| compound | space group | case | method | remark | result |
|---|---|---|---|---|---|
| Sr3SiO | Imma | - | HISS | - | directional harmonic mean hole mass ⟨1/mh*⟩⁻¹ 0.151 m₀ |
| GaAl4P5 | I-4m2 | - | DFT (PBEsol) | without LO-TO splitting | top zone-centre optical mode 474 cm^-1 |
| ordered Ge0.3Si0.7 | R3m | biaxial ε∥ = +0.75%, (0001) plane | r2SCAN meta-GGA | - | strain energy 1.576 meV atom⁻¹; average in-plane stress (σxx + σyy)/2 (tensile > 0) 1.594 GPa |
| MgAlIn2 | I-4m2 | biaxial ε∥ = +3%, (001) plane | DFT-LDA | doubtful | strain energy 5.890 meV atom⁻¹ |
| CsBa2O6At | R-3 | - | HSE06 hybrid DFT | - | frequency of the lowest Γ-point optical mode (negative values denote imaginary frequencies) 63.38 cm^-1 |
| Li2AgSn | Fm-3m | using the Rh2AgSn cell parameters | r2SCAN meta-GGA | - | calculated bandgap energy 0.00 eV |
| Mg5HgO6 | P-6m2 | - | r2SCAN meta-GGA | - | photon energy at which the absorption coefficient reaches 10 μm⁻¹ 4.783 eV; reflectance R at λ = 589 nm 8.977 %; 589 nm refractive index 1.835; k (589 nm) 0.163; 193 nm refractive index 1.898; k (193 nm) 0.436 |
| LaFe2C2 | I4/mmm | - | DFT-LDA | - | frequency of the lowest Γ-point optical mode (negative values denote imaginary frequencies) 108.2 cm^-1 |
| P2Te2O7 | C2/m | - | HSE06 hybrid DFT | - | average distance from the P site to its 6 nearest neighbors 2.136 Å |
| ZrNb2N | P4/nmm | - | TM | doubtful: the average over energy may be far from the value at the Fermi level itself, and can even change the other way | density of states within about 0.2 eV of the Fermi energy 0.737 states/eV per atom |
| Sc4Zr2In2ON | I4/mmm | - | r2SCAN meta-GGA | - | average volume per atom 17.8 Å3/atom |
| CdGaAlSTeSe2 | P1 | - | HSE06 hybrid DFT | - | calculated bandgap energy 2.64 eV |
| ordered SnZnSTe0.5Se0.5 | Pm | - | r2SCAN+rVV10 | - | mass per unit volume 5.069 g/cm3; mean nearest-neighbor separation 2.567 Å; unit-cell edge length a 4.165 Å; cell length b 4.077 Å; lattice parameter c 12.32 Å; angle β between the conventional lattice vectors a and c 90.23 ° |
| In5GaAs2Sb4 | C2 | biaxial ε∥ = +3%, (001) plane | r2SCAN meta-GGA | - | calculated bandgap energy 0.00 eV |
| Pb2Ge3 | R3m | - | HSE12 | - | calculated bandgap energy 0.00 eV |
| MgCd6Se6Te | R3m | - | HISS | - | calculated smallest direct gap 1.753 eV |